DFT results

According to HSE06 on r2SCAN geometries, an O atom (bonded to 2 Ga and 2 Zn at 1.88 to 2.07 Å) in amorphous InGaZnO4 (defect-free, quenched sample 4) (remark: such values missed their lab check; a learned potential made the glass) has a NQCC C_Q for ¹⁷O of 4.24 MHz.

According to LAK on r2SCAN geometries, an O atom (neighbours In at 2.15 Å (which has 6 O), In at 2.21 Å (5 O), In at 2.34 Å (5 O), In at 2.40 Å (5 O); 2.6 Å from the defect) at interstitial H (charge -1; as H on metal; nearest metals In at 1.9 Å, In at 2.0 Å, In at 2.2 Å, Zn at 2.9 Å and Ga at 3.2 Å) in amorphous In-Ga-Zn oxide (In:Ga:Zn = 2:2:1) (remark: such values missed their lab check; a learned potential made the glass; usually not the lowest form at this charge) has a NQCC C_Q for ¹⁷O of 2.48 MHz and a quadrupolar asymmetry of 0.42.